| formula | symmetry | functional | density of states N(E) averaged over approximately EF ± 0.4 eV [states/eV per atom] | alloy formation enthalpy from the P-62m parent compounds Ag2Al and Ag2Ga [meV/atom] |
|---|---|---|---|---|
| Ag4AlGa | P321 | r²SCAN+rVV10 | 0.273 | 1.012 |